DFT results

With r²SCAN on HSE06 geometries, we obtain for the P_Si defect in β-silicon nitride (space group P63/m, no. 176) (charge 0, spin 1/2, about C1 symmetry, nucleus: N with 1 P at 1.68 Å and 2 Si at 1.74 to 1.76 Å, 1.68 Å from the atom with the most spin) (remark: this charge is never the stable one; in a test radical the isotropic part was over 25% off the all-electron value) an isotropic ¹⁴N hfcc of 53.7 MHz and a ¹⁴N dipolar HFCC A_dip (A∥ = A_iso + 2A_dip) of 2.25 MHz.
With PBEsol on HSE06 geometries, we obtain for the Cr_Ga defect in gallium nitride (GaN) (charge +1, spin 1, about C3v symmetry, nucleus: N with 4 Ga at 1.94 to 1.95 Å, 3.75 Å from the atom with the most spin, mean of 6 alike) an isotropic ¹⁴N hfcc of 0.64 MHz, a ¹⁴N dipolar HFCC A_dip (A∥ = A_iso + 2A_dip) of 0.12 MHz, an e²Qq/h (¹⁴N) of -0.10 MHz and a N↑ − N↓ in the atom's Voronoi cell of 0.003 electrons.
With HSE06, we obtain for a nearest-neighbor V_Al–O_N pair in aluminum nitride (AlN) (charge -1, spin 1/2, about C1 symmetry, nucleus: N with 4 Al at 1.89 to 1.90 Å, 2.9 Å from the atom with the most spin) an isotropic ¹⁴N hfcc of 3.63 MHz, a ¹⁴N dipolar HFCC A_dip (A∥ = A_iso + 2A_dip) of 2.37 MHz, an e²Qq/h (¹⁴N) of -0.06 MHz, a N↑ − N↓ in the atom's Voronoi cell of 0.039 electrons, an atomic s spin population ρs (PAW sphere) of 0.002 electrons and a local p-channel spin population (PAW-sphere projection) of 0.030 electrons.
With PBEsol on HSE06 geometries, we obtain for a vacancy of O in Si2N2O (space group Cmc21) (charge -1, spin 1/2, about C1 symmetry, nucleus: N with 3 Si at 1.72 to 1.79 Å, 1.79 Å from the atom with the most spin) an isotropic ¹⁴N hfcc of 18.4 MHz, a ¹⁴N dipolar HFCC A_dip (A∥ = A_iso + 2A_dip) of 0.64 MHz, an e²Qq/h (¹⁴N) of -2.11 MHz and a N↑ − N↓ in the atom's Voronoi cell of 0.028 electrons.
Calculations on a nearest-neighbor Zn_Ga–N_O pair in IGZO (InGaZnO4) (space group P2/m, no. 10) (Ga and Zn ordered in rows, charge +3, spin 1/2, on the O site with 1 Ga and 3 In at a mean 2.15 Å, about C1 symmetry, nucleus: N with 2 O at 1.34 to 1.35 Å and 1 In at 2.28 Å, part of the defect and with the most spin) with PBEsol on HSE06 geometries yield an isotropic ¹⁴N hfcc of 26.3 MHz, a ¹⁴N dipolar HFCC A_dip (A∥ = A_iso + 2A_dip) of 33.3 MHz, an e²Qq/h (¹⁴N) of 4.71 MHz and a N↑ − N↓ in the atom's Voronoi cell of 0.555 electrons.
With r²SCAN on HSE06 geometries, we obtain for the B_i defect in boron nitride (BN) (space group F-43m, no. 216) (charge +2, spin 1/2, about C3v symmetry, nucleus: N with 4 B at 1.57 Å, 2.26 Å from the atom with the most spin) (remark: this charge is never the stable one; in a test radical the isotropic part was over 25% off the all-electron value) an isotropic ¹⁴N hfcc of 17.7 MHz and a ¹⁴N dipolar HFCC A_dip (A∥ = A_iso + 2A_dip) of 0.48 MHz.